Simulation summary

[HSE06] SrIrZn2(10-10) (No. 194), t_film = 11.2 Å: E_vac − EF = 3.15 eV
[r2SCAN+SOC] Ti2Nb3N5(001) (No. 12), t_film = 9.7 Å: E_vac − EF = 3.14 eV
[SOGGA] MgZr2Ti (P4/mmm), (110) surface, 4.3 Å film: E_vac − EF = 3.55 eV
[r²SCAN] V3W3Mo2(010) (No. 71), t_film = 4.4 Å: E_vac − EF = 4.67 eV
[r²SCAN] Zr2PdAl3 (P63/mmc), (10-10) surface, 9.2 Å film: E_vac − EF = 3.75 eV
[WC] Ca3Zn2Ge4(010) (No. 12), t_film = 8.4 Å: E_vac − EF = 3.11 eV
[PBEsol] NiAgCu2In2(11-20) (No. 156), t_film = 8.8 Å: E_vac − EF = 4.48 eV
[SOGGA] Ti3In3Al2, (10-10)-oriented film, slab thickness of about 13 Å, indexed in the ordered cell, Al atoms nearest the surface replaced with Ga: E_vac − EF = 3.88 eV
[N12] Ta2WMo6, (100)-oriented film, thickness ≈ 12 Å, indices referred to the ordered cell: E_vac − EF = 3.62 eV
[r²SCAN] ordered Sr0.5Ca0.5Sn3(10-11) (No. 166), t_film = 11.5 Å: E_vac − EF = 3.36 eV
[HSE06] La2AgCu(010) (No. 31), t_film = 22.4 Å: E_vac − EF = 2.43 eV
[HSE06] RhCoPt2(11-20) (No. 166), t_film = 5.4 Å (remark: doubtful): E_vac − EF = 4.82 eV